First-principles data

Crystal; Symmetry; System; Method; Remark; Result
diniobium nitride; P-31m; vacancy-mediated zinc diffusion, on Nb's site, paired with a vacancy of Nb; r2SCAN meta-GGA; "not checked against measurements; activation energies built on it missed their lab check"; "migration energy in the (001) plane 3.07 eV; upper bound on the migration barrier for three-dimensional diffusion 3.43 eV; highest saddle-point energy for solute jumps, relative to the most stable solute–vacancy pair 0.45 eV"
titanium diboride; P6/mmm; Re(i) diffusion; optB86b-vdW on r²SCAN geometries; not checked against measurements; "migration energy in the (001) plane 0.62 eV; activation energy for migration in three dimensions 1.47 eV; relative energy of the true interstitial configuration, referenced to the most stable configuration with the atom on a host site 0.12 eV; activation energy for migration as a true interstitial, with no stop on a host atom's site 0.50 eV"
ruthenium silicide (Ru2Si); Pnma; ruthenium self-interstitial; r2SCAN meta-GGA; "this method missed its lab check on diffusion in compounds; its lowest form is Ru on Si's site plus Si interstitial; the path runs obliquely to this direction"; "migration energy along the c axis 1.03 eV; defect formation energy plus migration barrier along the c axis, stoichiometric crystal at 300 °C 4.57 eV; E_m (∥ c) from the lowest metastable minimum on the path 0.43 eV"
TiSi; Pnma; V migration by the vacancy mechanism, on Ti's site, paired with a vacancy of Ti, axes b < c < a; PBEsol on r²SCAN geometries; "not checked against measurements; activation energies built on it missed their lab check"; "migration energy along [010] 3.51 eV; upper bound on the migration barrier for three-dimensional diffusion 3.68 eV; highest saddle-point energy for solute jumps, relative to the most stable solute–vacancy pair 3.56 eV"
magnesium oxide; Fm-3m; Zn(i) diffusion, path: the lowest for long-range travel, charge 0; HSE06 hybrid DFT; not checked against measurements; "activation energy for migration 0.86 eV; migration volume (positive if pressure raises the barrier) 3.5 Å3; lowest slope of migration energy vs. tensile biaxial strain in the (001) plane among hop orientations -57 meV/%; strain derivative of the migration barrier for biaxial strain in the (001) plane (tensile positive), maximum over orientations -33 meV/%; lowest (signed) strain coefficient of the migration energy among orientations, under uniaxial tension along [110] -102 meV/%; largest (most positive) strain coefficient of the migration energy among orientations, under uniaxial tension along [110] 48 meV/%"
zirconium carbide; Fm-3m; Ni(i) diffusion; r2SCAN meta-GGA; not checked against measurements; "activation energy for migration in three dimensions 1.02 eV; dissolution energy of Ni at the rate-limiting saddle point (reference: bulk nickel) 5.34 eV"
Ta2N; P-31m; Mo migration by the interstitial mechanism; r2SCAN meta-GGA; not checked against measurements; "migration energy in the (001) plane 2.03 eV; activation energy for migration in three dimensions 2.13 eV"
in-plane diffusion of the H interstitial within the (131) twin boundary in C54 TiSi2; -; with a the shortest axis and c the longest; DFT (PBEsol); not checked against measurements; "migration energy along [10-1] 0.86 eV; E_m (in-plane, ⊥ [10-1]) 0.89 eV; lowest-direction migration energy relative to bulk 0.42 eV; migration barrier in the easiest direction minus the bulk's, plus the segregation energy 0.09 eV"